First-principles data

Within HSE, a pair made of a substitutional vanadium impurity at the Si site and a H interstitial defect in 4H-SiC (4H polytype, charge -2, spin 1, on the quasi-cubic site of Si, about Cs symmetry, nucleus: V with 1 H at 1.70 Å and 4 C at 2.05 to 2.10 Å, part of the defect and with the most spin) (remark: transition-metal guests' couplings missed their lab check; the orbital term is left out, and may be large) is found to have an isotropic ⁵¹V hyperfine coupling a of -75.0 MHz and an axial ⁵¹V hyperfine coupling b (A∥ = a + 2b) of 9.51 MHz.